Simulation summary

| formula | system | theory | remark | emission width at 0 K (hole capture at charge -1) [eV] |
|---|---|---|---|---|
| monoclinic hafnium(IV) oxide | niobium dopant on a hafnium site, overall spin moment 1 μB when the defect charge is 0, 2 μB when it is -1 | DFT-HSE06 | the host also self-traps holes; such values missed their lab check | 0.55 |